Computed values

| Compound | Space group | Functional | Lowest optical phonon at the zone centre (negative if imaginary) [cm⁻¹] |
|---|---|---|---|
| tetragonal WGa8 | I4/mmm | MACE-MPA-0 (machine-learned potential) | -55.81 |